DFT results

Within ωB97M-V//ωB97X-D3(BJ), an intermediate of the gas-phase ligand exchange Ir(acac)(CO)2 + Si2H6 → IrH(CO)2 + CH3C(O)CHC(CH3)OSiH2SiH3 (singlet, whose only reacting bonds are the old Ir-O and the new Ir-H; acac: acetylacetonate) (remark: not checked against measurements) is found to have an enthalpy at 298 K relative to the separated reactants of -48.3 kJ/mol. gaseous ZnMe(NSi2H6) (name: (disilylamido)(methyl)zinc) was studied in binary-encounter-Bethe (BEB) theory on Hartree-Fock orbitals with an ωB97M-V threshold (remark: not checked against measurements), where its peak total electron-impact ionization cross section equals 15.4 Å² and its electron energy at the peak of the ionization cross section equals 72 eV. Migration of the La_Ga–v_Ga pair in wurtzite gallium(III) nitride [P63mc] (path: the lowest for long-range travel within one plane, charge -3) was studied in DFT (PBEsol) (remark: a rival form or path lies close; not checked against measurements), where its migration volume (positive if pressure raises the barrier) equals 2.3 Å³, its slope of the migration barrier with tensile biaxial strain in the (001) plane equals -88 meV/%, its slope of the migration barrier with tensile strain under uniaxial stress along [100] (minimum over orientations) equals -73 meV/% and its slope of the migration barrier with tensile strain under uniaxial stress along [100] (maximum over orientations) equals -7 meV/%. BaPtAs [P213] (r2SCAN structure) was studied in DFT (PBEsol) (remark: without dispersion, so weakly bound layers or chains may lie too far apart), where its ballistic conductance per area (across the (001) plane) equals 0.112 ×10¹⁵ S/m², its ballistic conductance per area (across the (110) plane) equals 0.112 ×10¹⁵ S/m² and its ballistic conductance per area (across the (111) plane) equals 0.112 ×10¹⁵ S/m². Within HISS + transition-state theory with r2SCAN prefactors, H interstitial in amorphous In-Ga-Zn-O (In:Ga:Zn = 1:4:1) (174-atom sample no. 3) (remark: a learned potential made the glass; the activation energy is too high, to judge by measurements) is found to have a log10 of the defect's diffusivity in cm²/s (at 100 °C, Fermi level at the conduction band minimum, with trapping at charge -1) of -23.3, a log10 of the defect's diffusivity in cm²/s (at 200 °C, Fermi level at the conduction band minimum, with trapping at charge -1) of -18.5, a log10 of the defect's diffusivity in cm²/s (at 300 °C, Fermi level at the conduction band minimum, with trapping at charge -1) of -15.4 and a log10 of the defect's diffusivity in cm²/s (at 400 °C, Fermi level at the conduction band minimum, with trapping at charge -1) of -13.2. Within HSE06 hybrid DFT, Pt on Mo's site in free-standing monolayer 2H-MoS2 (remark: the spin is unsure; may be a broken-symmetry spin state; such sites, shapes and spins missed their lab check) is found to have a net spin moment (charge 0) of 0.0 μB. Within HSE06 hybrid DFT, N on C's site next to P on C's site in 4H-SiC [P63mc] (4H polytype, charge +1, spin 1/2, on the hexagonal site of C and the hexagonal site of C, about C1 symmetry, nucleus: C with 4 Si at 1.85 to 1.89 Å, 1.85 Å from the atom with the most spin) (remark: sensitive to the k-mesh) is found to have an isotropic ¹³C hyperfine coupling a of 56.2 MHz, an axial ¹³C hyperfine coupling b (A∥ = a + 2b) of 2.13 MHz, a net spin on the atom (in its Voronoi cell) of 0.039 electrons, a net s spin on the atom (in its PAW sphere) of 0.008 electrons and a net p spin on the atom (in its PAW sphere) of 0.008 electrons. the gas-phase reaction Ta(NtBu)(NEtMe)3 + H2O → Ta(NtBu)(NEtMe)2(OH) + HNEtMe was studied in ωB97M-V//PBE0-D3(BJ) (remark: not checked against measurements; the reactants first form a complex; the barrier from the reactants' complex may be much higher), where its activation enthalpy at 298 K (one step, from separated reactants) equals -8.6 kJ/mol, its Gibbs energy of activation at 298 K and 1 bar (one step, from separated reactants) equals 41 kJ/mol, its Gibbs energy of activation at 500 K and 1 bar (one step, from separated reactants) equals 75 kJ/mol and its Gibbs energy of activation at 700 K and 1 bar (one step, from separated reactants) equals 108 kJ/mol. loss of the cyclic CCH2CH2CHCHCH2CH2CH ligand from adsorbed Ru(cyclo-CCH2CH2CHCHCH2CH2CH) to the Ru(0001) surface, leaving Ru* was studied in RPBE//rev-vdW-DF2 (remark: this method puts whole depositions too far uphill), where its reaction energy (each species adsorbed separately) equals 0.38 eV. the gas-phase dissociative electron attachment e⁻ + NbH3 → NbH2 + H⁻ was studied in B2GP-PLYP-D3(BJ)//ωB97X-D3(BJ) (remark: not checked against measurements; a structure keeps a stray imaginary mode), where its thermochemical threshold energy at 0 K equals 2.16 eV. a 3-layer stack of GaS in AbbA BaaB AbbA stacking (sites lettered from the bottom, anions in capitals) was studied in HSE06 on r2SCAN+rVV10 geometries (remark: not checked against measurements), where its mean electrostatic potential at layer 2's atoms minus layer 1's (from the bottom) equals 7.2 mV and its mean electrostatic potential at layer 3's atoms minus layer 2's (from the bottom) equals -7.2 mV. a reorganized amorphous SiO2 surface with OH termination after HCl adsorption to a coverage of 4.1 nm⁻² (1.45 nm² cell) was studied in r2SCAN+rVV10 (remark: a rebuilt layer, which a real surface needn't reach; one patch of a glass that a learned potential made), where its mean Bader charge (added H bonded to 1 O) equals 0.65 e and its mean H-O bond length (added H bonded to 1 O) equals 0.995 Å.